{"formula": "PbCO3", "sg": "Pmmn", "xc": "rev-vdW-DF2", "remark": "doubtful", "hole mass (harmonic mean over directions) [m_e]": 2.746}
{"formula": "PbSi4C5", "sg": "Cm", "xc": "r²SCAN", "hole mass (harmonic mean over directions) [m_e]": 0.609}